1. monoclinic Pd5Se (space group C2/m, #12): SevenNet-0 (machine-learned potential) formation energy -0.1 eV per atom
2. rhombohedral PdNiF6(11-20) (space group R-3, #148), 4.9 Å film: PBEsol+U (remark: doubtful: it includes the strain energy of another functional's geometry) specific surface energy 0.8 J/m2
3. rhombohedral Ba2MgAu6Al (space group R-3m, #166): PBEsol average volume per atom 24 Å^3/atom
4. trigonal Hf5ZrC3N3 (space group P3m1, #156), neutral vacant Hf site (VHf) (site 1 of 5), 36-atom cell, from the pure elements: r2SCAN energy of formation 5.6 eV
5. Ba3SrSnS5 (space group Cm): r2SCAN (remark: doubtful) directionally averaged hole effective mass (harmonic mean) 0.471 m₀
6. rhombohedral Ti4NbCN4 (space group R-3m, #166): HSE06 electronic density of states near the Fermi level (within about 0.4 eV) 0.295 states/eV per atom
7. monoclinic SnTi3O7 (space group P2_1/m, #11), Sn-site Tl (TlSn), 1 in 4: HSE06 a-axis length 6.551 Å, lattice constant b 3.761 Å, cell length c 10.78 Å, average of the 5 shortest interatomic distances from the doping site 2.761 Å, per-atom volume change ΔV/V0 0.343 %
8. LuScC3N6 (space group R3): HSE06+BSE (remark: doubtful) binding energy of the lowest Q = 0 exciton 0.763 eV, first bright exciton energy EX 3.838 eV, RI at 589 nm (incl. excitons) 2.219
9. Nb2FePtSn2 (space group I-42d), neutral Nb-on-Fe antisite, 24-atom cell: PBEsol (remark: doubtful: the moment doesn't fit the electron count, so bands are partly filled on this k-mesh) net spin magnetisation per cell 1.786 μ_B, largest single-site spin moment (m_max) 0.288 μ_B
10. Pt2Al3 (space group P-3m1), In substituting for Al (6-fold site), 1 in 27: SCAN electronic density of states near the Fermi level (within about 0.4 eV) 0.183 states/eV per atom
11. trigonal Tl2ZrF6(10-10) (space group P-3m1, #164), 15.8 Å film: r2SCAN EA 1.8 eV
12. rhombohedral MgYSc2Zn4 (space group R-3m, #166): r2SCAN electronic density of states near the Fermi level (within about 0.4 eV) 0.598 states/eV per atom